Compound; Space group; System; Method; Remark; Surface energy [J/m²]
MgCu2GeSe4; I-42m; (100) surface, 5.7 Å film; HISS; doubtful: it includes the strain energy of another functional's geometry; 0.41
BaHOBr; Pnma; (010) surface, 8.6 Å film; PBEsol+D3; doubtful: it includes the strain energy of another functional's geometry; 0.42
SrRh2; P63/mmc; (10-10) surface, 4.7 Å film; DFT (LDA); doubtful: it includes the strain energy of another functional's geometry; 1.56
In3GaP3Sb; Amm2; (010) surface, 12.5 Å film; PET-OMat-S (machine-learned potential); -; 0.61
YbFe4Ge2; P42/mnm; (100) surface, 3.5 Å film; DFT (r2SCAN); doubtful: it includes the strain energy of another functional's geometry; 1.55
PdZn3; I4/mmm; (100) surface, 3.8 Å film; DFT-PBEsol; -; 1.32
DyCu2Si2; I4/mmm; (100) surface, 3.9 Å film; DFT (r2SCAN); doubtful: the cell isn't fully relaxed; 1.58
MoTaSi(101̄0); P6̄2m; thickness t = 6.0 Å; r2SCAN+SOC; doubtful: it includes the strain energy of another functional's geometry; 2.90
Au3In2Sn; P21/m; (010) surface, 5.8 Å film; HSE03; doubtful: it includes the strain energy of another functional's geometry; 0.56
GaScY(100); P4/nmm; thickness t = 10.6 Å; PET-MAD-S 1.6 (machine-learned potential); -; 1.31
Cd₂PbSTe₂(112̄0); P3m1; thickness t = 11.7 Å; hybrid DFT (HSE06); -; 0.19
HfRhAl; Pnma; (001) surface, 11.2 Å film; DFT-PBEsol; -; 2.09
CsLiZrF6; P312; (11-20) surface, 5.5 Å film; BEEF-vdW; doubtful: it includes the strain energy of another functional's geometry; 0.23
CdSe; Pmmn; (100) surface, 10.8 Å film; MACE-MPA-0 (machine-learned potential); -; 0.24
CoNb(001); Pnma; thickness t = 7.5 Å; HISS; doubtful: it includes the strain energy of another functional's geometry; 2.74
Pb₃Ca₅(101̄1); P6₃/mcm; thickness t = 13.0 Å; DFT-PBEsol; -; 0.64